Simulation summary

crystal & symmetry & system & lab value & theory & remark & result \\
\hline
(010)-oriented scandium(III) selenide surface & Pnma, No. 62 & film 3.8 angstroms in thickness & bulk Sc2Se3 (Fddd): band gap 2.13 eV & r²SCAN & - & calculated smallest direct gap 2.509 eV \\
Al2C3Zr5 & R-3m, No. 166 & substitutional Ta on the Zr site (Ta_{Zr}) (site 1 of 3), x_Ta = 6.67% & - & PBEsol & - & D(E) averaged from about 0.4 eV below to about 0.4 eV above EF 0.346 states/eV per atom \\
CuNa2S4Ti & P-6m2, No. 187 & - & - & PET-OMat-S (machine-learned potential) & - & arithmetic mean of the Voigt and Reuss shear moduli 13.76 GPa; Young's modulus (Voigt–Reuss–Hill average) 37.09 GPa; single-crystal elastic constant C11 78.22 GPa; single-crystal elastic constant C12 59.19 GPa; single-crystal elastic constant C13 16.76 GPa; single-crystal elastic constant C33 51.02 GPa \\
CoNi2 & C2/m & (100) surface, 12.0 Å film & - & PBEsol & - & specific surface energy 2.5 J/m² \\
(110)-oriented AlInN5Sc3 surface & I4mm, No. 107 & film 6.7 angstroms in thickness & - & PBE & - & CBM depth below vacuum 2.9 eV \\
CrNbO4 & I-4m2 & (100) surface, 7.7 Å film & - & PBEsol & - & magnetic moment per atom 0.5 μB/atom \\
Al4Ba & I4/mmm, No. 139 & neutral Al monovacancy (V_{Al}) (4-fold site), (001) biaxial strain ε = +1.5%, 25-atom cell, Al-rich limit & - & SCAN & doubtful: it includes the strain energy of another functional's geometry & energy of formation 1.2 eV \\
(110)-oriented α-cesium chloride surface & Pm-3m, No. 221 & film 8.4 angstroms in thickness & CsCl (Pm-3m): ionisation energy 7.71 eV (photoelectric threshold) & HSE06 & - & VBM depth below vacuum 6.3 eV \\